gas-phase reaction GeH3(OiPr) → GeH3 + OiPr | a collision-limit estimate on r2SCAN-D4//PBE0-D3(BJ) (remark: not checked against measurements) | maximum possible log10 k∞ at 200 °C, k∞ in s⁻¹ -19.2 | maximum possible log10 k∞ at 300 °C, k∞ in s⁻¹ -12.7 | maximum possible log10 k∞ at 400 °C, k∞ in s⁻¹ -8.1
bare Ru(0001), reaction HfCp(NMe2)3 → C11H22HfN3* + H* (by C-H scission; HfCp(NMe2)3 = (cyclopentadienyl)tris(dimethylamido)hafnium) at a full inhibitor layer of butanethiol (bound by BuSH → C4H9S* + ½ H2; 5.7 per nm²), 1.57 nm² cell, gas at 10 Pa | transition-state theory on r2SCAN+rVV10 (remark: not checked against measurements; a surface atom is drawn up, over an unknown barrier; from a constrained structure, not a true saddle; the inhibitors move aside, over an unknown barrier; with estimated vibrations) | activation energy for reaction out of the adsorbed state from the Arrhenius equation at 250 °C 5.86 eV | log10(A / s⁻¹) for the reaction from the adsorbed state at 250 °C 8.4 | log10 of the first-order rate constant for reaction of the adsorbed species, in s⁻¹, at 250 °C -48.1 | log10 of the reaction probability per impingement at T = 250 °C -61.5
splitting of Ir(CH$_{2}$CHCH$_{2}$)(CO)$_{2}$* into Ir(CH$_{2}$CHCH$_{2}$)(CO)* + CO* on the mixed aluminum/iridium-terminated IrAl(110) surface | r2SCAN+rVV10//rev-vdW-DF2 (remark: the same calculation in rev-vdW-DF2 missed its lab check) | forward activation barrier from the adsorbed reactant 0.26 eV
reaction Ti(N(CH3)2)N* + H* → TiN* + HN(CH3)2* on N/Ti-terminated TiN(100) | harmonic transition-state theory on optB88-vdW//rev-vdW-DF2 (remark: the same calculation in rev-vdW-DF2 missed its lab check on barriers; the saddle is only one stage's, and another may be higher; DFT didn't follow the whole path) | log10 of the site-normalized forward rate constant in s⁻¹ at unit coverages, 200 °C -0.8 | log10 of the site-normalized forward rate constant in s⁻¹ at unit coverages, 300 °C 1.6 | log10 of the site-normalized forward rate constant in s⁻¹ at unit coverages, 400 °C 3.4 | log10 of the reverse reaction rate per site in s⁻¹ at unit coverages and 300 °C 9.0
tungsten silicide [I4/mmm], suspended (001)-oriented film, 0.78 nm in thickness,, 6 atomic layers, both faces Si-terminated and cut 1.29 Å above the next W layer, 300 K, current along [010] | PBEsol + non-self-consistent spin-orbit coupling on rescaled r2SCAN geometries (remark: not checked against measurements) | ballistic conductance per unit width at E − E$_{F}$ = -0.2 eV 5.91 G₀/nm | ballistic conductance per unit width at E − E$_{F}$ = -0.1 eV 4.72 G₀/nm | ballistic conductance per unit width at E − E$_{F}$ = +0.1 eV 7.02 G₀/nm | ballistic conductance per unit width at E − E$_{F}$ = +0.2 eV 7.04 G₀/nm
elementary step RhCl(CO)₂* + AlCl₃* → AlCl₄* + Rh(CO)₂* on Al/Rh-terminated RhAl(110) | RPBE//rev-vdW-DF2 (remark: this method puts whole depositions too far uphill) | surface reaction energy ΔE, each adsorbate in its own cell -0.45 eV
amorphous InGaZnO_x (In/Ga/Zn molar ratio 1/1/4), O atom (bonded to 2 Ga and 1 Zn at 1.86 to 1.89 Å), defect-free, quenched sample 3 | r2SCAN with semicore states (remark: such values missed their lab check; a learned potential made the glass) | electric quadrupole coupling constant C_Q of the O-17 nucleus 5.51 MHz
elemental silicon, substitutional palladium impurity, charge -1, spin 1/2, about C1 symmetry, nucleus: Si with 4 Si at 2.34 to 2.36 Å, 3.88 Å from the atom with the most spin | DD-PBE0 on HSE06 geometries (remark: not the lowest state that a search found; the ground state is unsure) | ∫(ρ↑ − ρ↓) dV over the atom's Voronoi cell 0.041 electrons